DFT results

At the DFT-PBEsol level, SrZrO₃ perovskite with 2 Ta on Zr sites and 1 strontium vacancy per 8 f.u. (most favorable arrangement found, cell and ions relaxed, space group P1, referred to pseudo-cubic axes a ≤ b ≤ c) (remark: the same calculation in r2SCAN+rVV10 missed its lab check; the cell is polar, so this may be a frozen ferroelectric's response) shows a soft-mode frequency along a of 201 cm-1, a soft-mode frequency along b of 90 cm-1, a soft-mode frequency along c of 208 cm-1, a soft-mode share of the ionic permittivity along a of 0.26, a soft-mode share of the ionic permittivity along b of 0.07 and a soft-mode share of the ionic permittivity along c of 0.13.
According to DFT (LDA), (In, Nb) co-doped CaTiO₃ perovskite (1 In and 1 Nb on Ti sites per 8 f.u.) (most favorable arrangement found, cell and ions relaxed, space group P1, referred to pseudo-cubic axes a ≤ b ≤ c) (remark: the same calculation in r2SCAN+rVV10 missed its lab check; the cell is polar, so this may be a frozen ferroelectric's response) has a soft-mode frequency along a of 58 cm-1, a soft-mode frequency along b of 58 cm-1, a soft-mode frequency along c of 92 cm-1, a soft-mode share of the ionic permittivity along a of 0.14, a soft-mode share of the ionic permittivity along b of 0.28 and a soft-mode share of the ionic permittivity along c of 0.10.
According to DFT-PBEsol, La/N co-doped SrZrO₃ perovskite (1 La replacing Sr and 1 N replacing O per 8 f.u.) (most stable of the arrangements considered, mechanically free, symmetry Pm, pseudocubic a, b, c from shortest to longest) (remark: the same calculation in r2SCAN+rVV10 missed its lab check; the cell is polar, so this may be a frozen ferroelectric's response) has a soft-mode frequency along a of 145 cm-1, a soft-mode frequency along b of 149 cm-1, a soft-mode frequency along c of 106 cm-1, a soft-mode share of the ionic permittivity along a of 0.14, a soft-mode share of the ionic permittivity along b of 0.12 and a soft-mode share of the ionic permittivity along c of 0.13.
According to DFT (LDA), a rutile TiO₂ supercell (16 formula units) with 1 Er and 1 Ta substituting for Ti atoms (minimum-energy configuration among those examined, no residual stress, sp. gr. Cm, rutile parent-cell axes (a ≤ b)) (remark: the same calculation in r2SCAN+rVV10 missed its lab check; the rutile cell can't hold a distortion that may lower it; functionals disagree on how polar it is; the cell is polar, so this may be a frozen ferroelectric's response; undoped rutile TiO2 comes out much too soft) has a soft-mode frequency along a of 32 cm-1, a soft-mode frequency along b of 32 cm-1, a soft-mode frequency along c of 37 cm-1, a soft-mode share of the ionic permittivity along a of 0.42, a soft-mode share of the ionic permittivity along b of 0.42 and a soft-mode share of the ionic permittivity along c of 0.82.
At the DFT-PBEsol level, Ca/Zr co-doped SrTiO₃ perovskite (1 Ca replacing Sr and 1 Zr replacing Ti per 8 f.u.) (SG P1, 1 SQS cell, unstressed, pc axes a ≤ b ≤ c) (remark: the same calculation in r2SCAN+rVV10 missed its lab check; the perovskite cell's tilts and polarity may come from its cation order; the cell is polar, so this may be a frozen ferroelectric's response; omits the quantum motion that keeps real SrTiO3 non-polar) shows a soft-mode frequency along a of 129 cm-1, a soft-mode frequency along b of 81 cm-1, a soft-mode frequency along c of 74 cm-1, a soft-mode share of the ionic permittivity along a of 0.11, a soft-mode share of the ionic permittivity along b of 0.13 and a soft-mode share of the ionic permittivity along c of 0.11.
According to DFT-PBEsol, rock-salt MgO with 1 Nb in place of Mg and 3 Li in place of Mg in a 16 f.u. cell (lowest arrangement found, stress-free, space group Fmm2, pseudocubic axes a ≤ b ≤ c) (remark: the same calculation in r2SCAN+rVV10 missed its lab check) has a soft-mode frequency along a of 250 cm-1, a soft-mode frequency along b of 221 cm-1, a soft-mode frequency along c of 221 cm-1, a soft-mode share of the ionic permittivity along a of 0.13, a soft-mode share of the ionic permittivity along b of 0.12 and a soft-mode share of the ionic permittivity along c of 0.12.
At the r2SCAN+rVV10 level, V-substituted anatase TiO₂ with 4 of the Ti atoms replaced and 1 removed in every 12 formula units (energetically preferred among sampled configurations, mechanically free, P1 structure, axes a ≤ b of the anatase parent cell) (remark: this method missed its lab check; the cell is polar, so this may be a frozen ferroelectric's response) shows a soft-mode frequency along a of 73 cm-1, a soft-mode frequency along b of 246 cm-1, a soft-mode frequency along c of 352 cm-1, a soft-mode share of the ionic permittivity along a of 0.33, a soft-mode share of the ionic permittivity along b of 0.10 and a soft-mode share of the ionic permittivity along c of 0.09.
According to DFT (LDA), (La, Li) co-doped SrHfO₃ perovskite (1 La and 1 Li on Sr sites per 8 f.u.) (most stable of the arrangements considered, mechanically free, symmetry Pm, pseudocubic a, b, c from shortest to longest) (remark: the same calculation in r2SCAN+rVV10 missed its lab check) has a soft-mode frequency along a of 91 cm-1, a soft-mode frequency along b of 185 cm-1, a soft-mode frequency along c of 238 cm-1, a soft-mode share of the ionic permittivity along a of 0.23, a soft-mode share of the ionic permittivity along b of 0.19 and a soft-mode share of the ionic permittivity along c of 0.11.
At the r2SCAN+rVV10 level, rock-salt MgO with 1 Li in place of Mg and 1 F in place of O in a 16 f.u. cell (lowest-energy config. found, stress = 0, SG I4mm, pseudocubic a ≤ b ≤ c) (remark: this method missed its lab check) shows a soft-mode frequency along a of 422 cm-1, a soft-mode frequency along b of 385 cm-1, a soft-mode frequency along c of 385 cm-1, a soft-mode share of the ionic permittivity along a of 0.44, a soft-mode share of the ionic permittivity along b of 0.12 and a soft-mode share of the ionic permittivity along c of 0.12.
According to DFT-PBEsol, Sc_Mg + V_Mg co-doped rocksalt MgO (4 and 2 per 16 f.u.) (lowest-energy config. found, stress = 0, SG C2/m, pseudocubic a ≤ b ≤ c) (remark: the same calculation in r2SCAN+rVV10 missed its lab check) has a soft-mode frequency along a of 322 cm-1, a soft-mode frequency along b of 322 cm-1, a soft-mode frequency along c of 203 cm-1, a soft-mode share of the ionic permittivity along a of 0.10, a soft-mode share of the ionic permittivity along b of 0.10 and a soft-mode share of the ionic permittivity along c of 0.19.
According to r2SCAN+rVV10, MgO in the rock-salt structure with Cd occupying 8 of the 16 Mg sites in the cell (SG P1, 1 SQS cell, unstressed, pc axes a ≤ b ≤ c) (remark: this method missed its lab check) has a soft-mode frequency along a of 132 cm-1, a soft-mode frequency along b of 85 cm-1, a soft-mode frequency along c of 85 cm-1, a soft-mode share of the ionic permittivity along a of 0.23, a soft-mode share of the ionic permittivity along b of 0.16 and a soft-mode share of the ionic permittivity along c of 0.45.
According to r2SCAN+rVV10, a (111) superlattice of rock-salt MgO and ZnO (2 and 2 cation planes in turn, stress-free, space group R-3m, pseudocubic axes a ≤ b ≤ c) (remark: this method missed its lab check) has a soft-mode frequency along a of 254 cm-1, a soft-mode frequency along b of 254 cm-1, a soft-mode frequency along c of 254 cm-1, a soft-mode share of the ionic permittivity along a of 0.29, a soft-mode share of the ionic permittivity along b of 0.29 and a soft-mode share of the ionic permittivity along c of 0.29.